Simulation summary

Within r2SCAN meta-GGA, Zn₂HfO₄ [No. 12] is found to have an E_f of -2.5 eV per atom.
Within r2SCAN meta-GGA, a (311̄) slab of Sc₂Ti₂N₃ [No. 12] is found to have a surface energy of 1.5 J m-2.
IrSbTe [No. 198] was studied in r2SCAN meta-GGA, where its net magnetization equals 0.0 μ_B/atom.
Within r2SCAN+U, gamma-NaFeO₂ is found to have a MFP above which phonons contribute half of κL at 300 K from the Boltzmann transport equation with r²SCAN+U of 28.7 nm and a r2SCAN+U BTE 4ph share of heat-carrying phonon scattering at T = 300 K of 12.9 %.
Nb₃AlC₂ [No. 194] was studied in r2SCAN meta-GGA, where its redness minus yellowness (a* − b*) equals -4.1.
Within r2SCAN meta-GGA, HfSnO₄ [No. 65] is found to have an optical permittivity ε_opt of 4.18, a frequency of the lowest Γ-point optical mode of 121 cm-1, a maximum zone-center phonon frequency with LO-TO splitting of 778 cm-1, an average frequency ω_avg of the polar lattice vibrations of 258 cm-1 and a minimum eigenvalue of the static dielectric tensor of 14.2.
Within r2SCAN meta-GGA, a (100) slab of Cu₂CdGeTe₂S₂ [No. 5] is found to have an ionization potential (IP) of 4.9 eV.
Sc₂ZnN [No. 194] was studied in r2SCAN meta-GGA, where its atomic volume equals 16 Å3/atom.